The ligand transfer F* + Hacac → acac* + HF, which hands acac to a top Zr atom (originally bonded to 5 F and 3 O) on surface-fluorinated monoclinic ZrO<sub>2</sub>(-111) (F coverage: 18.0 atoms/nm²) (1.33 nm² surface cell) was studied in ωB97M-V//r²SCAN+rVV10 (remark: r2SCAN+rVV10 missed its lab check on barriers; the barrier may be largely the molecule's release from another site; the starting site has a lower form; the surface is metastable, as it has a lower form), where its activation barrier relative to the adsorbed state equals 0.98 eV and its energy of the transition state relative to the isolated reactants equals -0.41 eV.
Within r²SCAN+rVV10, the reaction Si-O + NH3 → Si-NH2 + H-O of one molecule with one Si-O bond in organosilicate glass (SiCOH) with two methyl groups to three Si (modelled as Si27C18O45H54) (at the bond with the lowest transition state found) (remark: barely checked against measurements; the glass is a bond-switching model; probably about 0.2 eV too low, to judge by coupled cluster on molecules) is found to have an activation energy E<sub>a</sub> from the lowest-energy pre-reaction state at the bond of 1.34 eV.
Within ωB97M-V//r²SCAN+rVV10, the reaction OH* + FC6H4NH2 → C6H5FN* + H2O on methylated amorphous SiO2 (a model of SiOCH), with 2.8 Si-CH3 and 1.4 OH per nm² (1.45 nm² cell) (remark: r2SCAN+rVV10 missed its lab check on barriers; one patch of a glass that a learned potential made; the slab may have a lower form) is found to have an activation energy from the adsorbed state of 1.87 eV and an apparent barrier (transition state vs. separated reactants) of 0.88 eV.
The reaction C2H5* + H* → C2H6(g) (recombinative desorption) at the two atoms of one dimer (In-C2H5 and P-H) on otherwise clean InP(001)-2×4 with mixed dimers (2.77 nm² cell) was studied in HSE06-D3(BJ)//r²SCAN+rVV10 (remark: r2SCAN+rVV10 missed its lab check on barriers; a higher saddle may lie on the way; the surface rearranged as it relaxed), where its activation energy equals 1.56 eV and its reverse barrier height with respect to the products in their adsorbed state equals 1.86 eV.
Within rev-vdW-DF2//r²SCAN+rVV10, the ligand transfer F* + SiCl2(CH3)2 → Cl* + SiFCl(CH3)2, which hands Cl to a top Y atom (originally bonded to 3 O and 3 F) on fluorinated bixbyite Y<sub>2</sub>O<sub>3</sub>(111) with 3.1 F/nm² (1.94 nm² surface cell) (remark: r2SCAN+rVV10 missed its lab check on barriers) is found to have an activation barrier relative to the adsorbed state of 1.11 eV, an energy of the transition state relative to the isolated reactants of 0.43 eV, an energy barrier of the back reaction from the adsorbed products of 1.54 eV and an overall activation barrier including product desorption (maximum energy increase from any state to a subsequent one) of 1.11 eV.
The etch step (*N)2(*NH)Si(NH2) + H2O(g) → (*N)2Si(NH2)(OH)···*NH2 (H2O adding across the Si-N back bond (to *NH)) on β-Si<sub>3</sub>N<sub>4</sub>(0001) terminated with 6.0 NH<sub>2</sub>/nm² and 6.0 NH/nm² (1.50 nm² surface cell) was studied in ωB97M-V//r²SCAN+rVV10 with a CCSD(T) cluster correction (remark: r2SCAN+rVV10 missed its lab check on barriers), where its activation barrier relative to the adsorbed state equals 2.08 eV, its energy of the transition state relative to the isolated reactants equals 1.69 eV and its backward reaction barrier equals 0.62 eV.
Within r²SCAN+rVV10, the reaction nPrCOOH → C4H7O2* + H* (by O-H scission; nPrCOOH = butanoic acid) on pristine Cu(111) (0.88 nm² supercell) (remark: this method missed its lab check on barriers) is found to have an activation energy from the adsorbed state of 0.67 eV and an apparent barrier (transition state vs. separated reactants) of -0.15 eV.
Within rev-vdW-DF2//r²SCAN+rVV10, the etch step CH3Cl(g) → CH3 (on 1 O and 1 Sr) + Cl (on 2 Sr) (CH3Cl breaking its C-Cl bond) on bare SrO-terminated tetragonal SrTiO<sub>3</sub>(001) (1.21 nm² surface cell) (remark: not checked against measurements) is found to have an activation barrier relative to the adsorbed state of 1.03 eV, an energy of the transition state relative to the isolated reactants of 0.63 eV and a backward reaction barrier of 2.35 eV.
Within HSE06-D3(BJ)//r²SCAN+rVV10, the reaction SiCl2(g) + Cl* → SiCl3* (insertion in a surface bond) at a surface Si atom on Cl-covered Si<sub>0.5</sub>Ge<sub>0.5</sub>(001)-(2×1) under −2.0% epitaxial strain, commensurate with Si (2.36 nm² surface cell) (remark: not checked against measurements; one random arrangement of the alloy) is found to have an activation barrier relative to the adsorbed state of 0.34 eV, an apparent activation energy (TS relative to the separated reactants) of -0.07 eV, a backward reaction barrier of 1.72 eV and a ΔE‡_overall, largest rise from any state to a subsequent one of 0.34 eV.
The reaction OH* + H2 → H* + H2O on O-terminated TiN(111) with 1 ML O on the sites of the next N layer and H on 1/3 of the O atoms (0.93 nm² supercell) was studied in r²SCAN+rVV10 (remark: this method missed its lab check on barriers), where its activation energy from the adsorbed state equals 2.64 eV and its apparent barrier (transition state vs. separated reactants) equals 2.56 eV.
The etch step (*Si)3Si• + HBr(g) → (*Si)3SiBr + H(g) (the dangling bond taking Br from HBr) on Si(111):F with one F per top Si (1.15 nm² surface cell) was studied in HSE06-D3(BJ)//r²SCAN+rVV10 with a CCSD(T) cluster correction (remark: this method missed its lab check on barriers; semilocal DFT tends to lower or remove radicals' barriers), where its activation barrier relative to the adsorbed state equals 0.77 eV, its energy of the transition state relative to the isolated reactants equals 0.51 eV, its energy barrier of the back reaction from the adsorbed products equals 0.24 eV and its overall activation barrier including product desorption (maximum energy increase from any state to a subsequent one) equals 0.77 eV.
The reaction Et2S → C4H9S* + H* (by C-H scission; Et2S = diethyl sulfide) on pristine Ru(0001) (1.01 nm² supercell) was studied in optB88-vdW//r²SCAN+rVV10 (remark: r2SCAN+rVV10 missed its lab check on barriers), where its activation energy from the adsorbed state equals 0.63 eV and its apparent barrier (transition state vs. separated reactants) equals -1.43 eV.